Computed values

Sn2Si6C7Ge (Cm, no. 8), N_C (site 2 of 7), substituted fraction x = 1/14 by rev-vdW-DF2 (remark: doubtful: it includes the strain energy of another functional's geometry) → substitutional energy -0.3 eV
Ti3IrRhIn3 (P3, no. 143), Pt_Rh, substituted fraction x = 1/6 by HSE06 hybrid DFT (remark: doubtful: it includes the strain energy of another functional's geometry) → substitutional energy -0.1 eV
Ti2IrPdCu2Al2 (P-4m2, no. 115), Li_Pd, substituted fraction x = 1/4 by MACE-MPA-0 (machine-learned potential) → substitutional energy 1.6 eV
SrLaAg10 (Pmmm, no. 47), Pd_Ag (site 2 of 5), substituted fraction x = 1/20 by PET-OMAD-S (machine-learned potential) → substitutional energy -0.4 eV
Hf4SnC2Bi (P-6m2), Ga substituting for Sn, 1 in 4 by r2SCAN+SOC (remark: doubtful) → substitutional energy -0.1 eV
Mg3AuN (Pm-3m, no. 221), Cl_N, substituted fraction x = 1/8 by r2SCAN meta-GGA (remark: doubtful) → substitutional energy 2.0 eV
CaRhGa3 (I4mm, no. 107), Si_Ga (8-fold site), substituted fraction x = 1/15 by DFT-LDA (remark: doubtful: it includes the strain energy of another functional's geometry) → substitutional energy -0.1 eV
La2O3 (C2/m, no. 12), N_O (6-fold site), biaxial ε∥ = -1% on (11-20), doping level 1/18 by SevenNet-l3i5+D3(BJ) (machine-learned potential) → substitutional energy 5.1 eV
ZnSn2 (Fm-3m, no. 225), Cu_Zn, substituted fraction x = 1/8 by BEEF-vdW → substitutional energy -0.1 eV
YTiNO2 (I2_12_12_1, no. 24), As_N, substituted fraction x = 1/8 by r2SCAN+D3(BJ)-ATM → substitutional energy 4.7 eV
In3Ga3AlP7 (R3m, no. 160), Cd_In (site 3 of 3), substituted fraction x = 1/9 by MACE-MPA-0 (machine-learned potential) → substitutional energy 0.3 eV
GaAs (P42/mnm), Ge substituting for As, 1 in 16 by MACE-MPA-0 (machine-learned potential) → substitutional energy 0.8 eV
Fe11Si5 (Pm-3m), As substituting for Fe (next to 8 Fe), 1 in 22 by r2SCAN meta-GGA (remark: doubtful: it includes the strain energy of another functional's geometry) → substitutional energy 1.1 eV
La5In2As (I4/mcm), Ge substituting for As, 1 in 4 by DFT-LDA (remark: doubtful: it includes the strain energy of another functional's geometry) → substitutional energy 1.0 eV
Si6Ge5Sn (P-4m2), As substituting for Ge (site 3 of 3), 1 in 20 by DFT (PBEsol) → substitutional energy 0.3 eV
Y2MnSe4 (I4_1/amd, no. 141), Fe_Mn, substituted fraction x = 1/4 by MACE-MPA-0 (machine-learned potential) → substitutional energy 1.3 eV